First-principles data

GGA-PBEsol run on elemental ruthenium in P63/mmc, randomly distributed S_Ru substitutional defects, c = 6.2/100 per lattice site finished: typical nearest-neighbor distance d(S–S) = 3.65 Å, typical distance d(S–Ru) to the closest Ru atom = 2.35 Å, typical nearest-neighbor distance d(Ru–Ru) = 2.60 Å